First-principles data

DFT-r2SCAN predicts that the (40-1) face of Ca3Y2GeS4 [Cm] has a surface energy of 0.58 J/m2. DFT-r2SCAN predicts that the (320) face of MgBeSe2 (magnesium beryllium selenide) [Pna2_1] has a surface energy of 0.46 J/m2. r²SCAN+rVV10 gives the (110) surface of CdZnTe2 [I-42d] a surface energy of 0.40 J/m2. DFT-r2SCAN gives the (105) face of Ta-Nb-W-Re compound Ta4NbWRe4 [I4/mmm] a surface energy of 3.68 J/m2.